Computed values

Task: estimate the r2SCAN meta-GGA result for SnHfSi2O8 in I-4, tetragonal.
Answer: formation energy -2.88 eV per atom

Task: estimate the DFT (PBE) result for Mg2H4MoWO10 in P1, triclinic.
Answer: formation energy -1.95 eV per atom

Q: What does PET-OMat-S (machine-learned potential) give for ThFeB4 in Cmmm?
A: The formation energy is -0.53 eV per atom.

Task: estimate the PET-OMAD-S (machine-learned potential) result for W3Mo2 intermetallic in C2/m, monoclinic.
Answer: formation energy 0.00 eV per atom

In the lab, SnO2 (tetragonal, P42/mnm) shows a formation enthalpy of -577.63 kJ/mol, or -1.9956 eV/atom (298 K).
Q: What does DFT (PBEsol) give for tin(IV) oxide (SnO2) in P3_121, trigonal?
A: The formation energy is -1.38 eV per atom.

Q: What does AM05 give for the gallium aluminum phosphide Ga4AlP5 in R3m, rhombohedral (remark: doubtful: it includes the strain energy of another functional's geometry)?
A: The formation energy is -0.43 eV per atom.

Q: What does DFT (PBEsol) give for Sc2OSSe in P6_3mc, hexagonal?
A: The formation energy is -2.35 eV per atom.

Q: What does vdW-DF give for PbFBr in P4/nmm?
A: The formation energy is -1.96 eV per atom.

Q: What does DFT (PBE) give for PtCuAl intermetallic in Ima2, orthorhombic?
A: The formation energy is -0.45 eV per atom.

Q: What does DFT (PBEsol) give for the sodium palladium arsenide Na2PdAs2 in Cmcm, orthorhombic (remark: doubtful: it includes the strain energy of another functional's geometry)?
A: The formation energy is -0.40 eV per atom.

Q: What does DFT-LDA give for ZnHg2SeTe2 in Imm2, orthorhombic?
A: The formation energy is -0.17 eV per atom.

Task: estimate the r²SCAN+rVV10 result for a sheet of GeBiSbTe4 in R3m (1 layer) (remark: doubtful: it includes the strain energy of another functional's geometry).
Answer: formation energy -0.10 eV per atom